[GGA-PBEsol] Y₂Cu₂Ga(010) surface [C2/c], film thickness 5.4 Å: density of states within about 0.2 eV of the Fermi level = 0.968 states/eV per atom
[optB86b-vdW] BeSnSb2, (110) film, about 11 Å thick (on the ordered crystal's own axes), with Bi for the outermost Sb: density of states within about 0.2 eV of the Fermi level = 0.092 states/eV per atom
[HSE06] YHf2Rh3 [P4/mmm]: density of states within about 0.2 eV of the Fermi level = 0.542 states/eV per atom
[HISS] IrCo [P-3m1], (10-11) surface, 4.4 Å film: density of states within about 0.2 eV of the Fermi level = 0.404 states/eV per atom, spin polarisation near the Fermi level = 17.04 %, largest spin moment on one atom = 2.281 μB
[HISS] CaLa2Pd2 [P4/mbm], (100) surface, 11.9 Å film: density of states within about 0.2 eV of the Fermi level = 0.798 states/eV per atom
[HSE06] Ru2PtNiAl4 [R-3m], (11-20) surface, 8.4 Å film (remark: doubtful): density of states within about 0.2 eV of the Fermi level = 0.298 states/eV per atom
[HSE06] Zr2Te [C2/m], (100) surface, 22.8 Å film: density of states within about 0.2 eV of the Fermi level = 0.559 states/eV per atom
[HSE06] SrCuPtGe₂(100) surface [I4̄m2], film thickness 12.9 Å: density of states within about 0.2 eV of the Fermi level = 0.340 states/eV per atom
[HSE06] Ta₃Al(001) surface [Cmcm], film thickness 9.3 Å: density of states within about 0.2 eV of the Fermi level = 0.533 states/eV per atom
[GGA-PBEsol] ScAu₂Al [Fm3̄m]: density of states within about 0.2 eV of the Fermi level = 0.446 states/eV per atom, mean Fermi velocity = 7.032 10⁵ m/s
[r2SCAN+SOC] Zr₆CN₂ [P3̄1m]: density of states within about 0.2 eV of the Fermi level = 0.926 states/eV per atom
[r²SCAN] VW₂GeSi₅(010) surface [Fmm2], film thickness 13.6 Å: density of states within about 0.2 eV of the Fermi level = 0.503 states/eV per atom